Simulation summary

Formula, Space group, System, Method, Remark, Isotropic ¹⁷O hyperfine constant A_iso [MHz], ¹⁷O anisotropic hfi parameter (A∥ − a)/2 [MHz], Nuclear quadrupole coupling constant of ¹⁷O [MHz], η, Site spin magnetisation (Voronoi-cell integration) [electrons], s contribution to the site's PAW-sphere spin magnetisation [electrons]
α-Al2O3, R-3c, "Hf on Al's site next to interstitial O, charge 0, spin 1/2, about C1 symmetry, nucleus: O with 3 Al at 1.84 to 1.98 Å and 1 O at 1.88 Å, with the most spin", HSE, this charge is never the stable one, -61.5, -92.3, -6.53, 0.59, 0.527, 0.011